First-principles data

Within r2SCAN+rVV10, a single Pt adatom on bare RuAl(110) (remark: this method missed its lab check on metal adatoms; the program warned about an electronic state; the slab's magnetism may be an artefact) is found to have an adsorption energy from the free atom (negative if bound) of -5.842 eV.